Computed values

compound	symmetry	theory	result
melilite-type Ba2ZnGe2OS6	-	r2SCAN meta-GGA	electron mass (in the ab plane) 0.30 m_e; electron mass (along c) 0.34 m_e
orthorhombic silver(I) nitrite (AgNO2)	Imm2	r2SCAN+rVV10	electron mass (along c) 1.2 m_e; electron mass (along a) 1.5 m_e; electron mass (along b) 8.7 m_e
MgNi2O4	I41/amd	r2SCAN+U	electron mass (in the ab plane) 1.1 m_e; electron mass (along c) 2.2 m_e
trigonal MgPtPuO6	P-31c	r2SCAN meta-GGA	electron mass (in the ab plane) 22 m_e
monoclinic TlBaClF4	C2/m	r2SCAN meta-GGA	electron mass (at 12° from [101]) 0.87 m_e; electron mass (along b) 1.2 m_e; electron mass (at 11° from [10−1]) 1.2 m_e
LiCa2IO6	P21/c	r2SCAN meta-GGA	electron mass (along b) 0.84 m_e; electron mass (at 2° from c) 1.0 m_e; electron mass (at 2° from the normal to the bc plane) 1.2 m_e
rhombohedral GaRhO3	R-3	r2SCAN meta-GGA	electron mass (in the ab plane) 1.0 m_e; electron mass (along c) 0.82 m_e
rhombohedral In6ReO12	R-3	r2SCAN meta-GGA	electron mass (in the ab plane) 3.6 m_e; electron mass (along c) 4.8 m_e
InPS4	P-1	r2SCAN+rVV10	electron mass (at 24° from the normal to the bc plane) 0.75 m_e; electron mass (at 23° from [1−10]) 1.4 m_e; electron mass (at 19° from [01−1]) 2.5 m_e
orthorhombic potassium pentafluorotellurate(IV) (KTeF5)	Pbcm	r2SCAN meta-GGA	electron mass (along c) 1.0 m_e; electron mass (along b) 1.1 m_e; electron mass (along a) 1.1 m_e
Tl2TbBiSe4	P2/m	r2SCAN+rVV10	electron mass (at 3° from [101]) 0.15 m_e; electron mass (along b) 0.20 m_e; electron mass (at 9° from [10−1]) 0.83 m_e
monoclinic Mg4GeSe6	Cc	r2SCAN+rVV10	electron mass (along a) 0.26 m_e; electron mass (along b) 0.28 m_e; electron mass (normal to the ab plane) 0.29 m_e
monoclinic LaWBO6	P2_1	r2SCAN meta-GGA	electron mass (along b) 1.2 m_e; electron mass (along a) 2.9 m_e
trigonal RbK2GdV2O8	P-3m1	r2SCAN meta-GGA	electron mass (in the ab plane) 1.3 m_e; electron mass (along c) 3.5 m_e
MnONH	R3m	r2SCAN+rVV10	electron mass (in the ab plane) 1.3 m_e; electron mass (along c) 14 m_e
monoclinic C12H10Li2N4O10	P2_1/m	r2SCAN+rVV10	electron mass (at 3° from a) 2.0 m_e; electron mass (along b) 11 m_e; electron mass (at 3° from the normal to the ab plane) 16 m_e
monoclinic trinickel tellurate (Ni3TeO6)	P2_1/c	r2SCAN+U	electron mass (at 14° from the normal to the ab plane) 0.35 m_e; electron mass (at 14° from a) 0.39 m_e; electron mass (along b) 0.41 m_e
orthorhombic BaNdFe2O5	Pmma	r2SCAN+U	electron mass (along c) 0.69 m_e; electron mass (along a) 1.2 m_e; electron mass (along b) 1.9 m_e
Sr2CoO4	Cmce	r2SCAN+U	electron mass (along b) 3.5 m_e; electron mass (along c) 3.5 m_e
BaLa2S4	Cmcm	r2SCAN+rVV10	electron mass (along a) 0.41 m_e; electron mass (along b) 0.74 m_e; electron mass (along c) 1.4 m_e
tetragonal Rb2VBr4Cl2	I4/mmm	r2SCAN+U+rVV10	electron mass (in the ab plane) 3.8 m_e; electron mass (along c) 2.6 m_e
orthorhombic Sn(SCN)F	Pnma	r2SCAN+rVV10	electron mass (along a) 0.52 m_e; electron mass (along b) 0.73 m_e; electron mass (along c) 6.1 m_e
austinite calcium zinc arsenate hydroxide	-	r2SCAN meta-GGA	electron mass (along a) 0.40 m_e; electron mass (along c) 0.45 m_e; electron mass (along b) 0.45 m_e
orthorhombic C3H9F6N3O2V2	P222_1	r2SCAN+U+rVV10	electron mass (along a) 2.7 m_e